DFT results

r²SCAN predicts that Mn₄Pd₄BiSb₃ (P4̄3m) (remark: doubtful) has a DOS within ~0.4 eV of EF of 0.308 states/eV per atom.